compound; space group; system; theory; result
CuAlF6; R-3; neutral H interstitial, 32-atom cell; r2SCAN; maximum displacement of a host atom from its unrelaxed position 0.258 Å
SrLaPt2P2; P-3m1; (11-20) surface, 6.2 Å film; PBEsol; calculated bandgap energy 0.00 eV
ordered Sn0.8Ge0.2S0.8Se0.2; Cm; indium on the tin site (site 1 of 4), on 1 of 12 sublattice sites; LDA; calculated electronic gap between occupied and empty levels 0.000 eV
In6TeS2Se3; Cm; -; r2SCAN+D3(BJ); "unit-cell parameter a 17.12 Å; b 4.029 Å; unit cell dimension c 12.73 Å"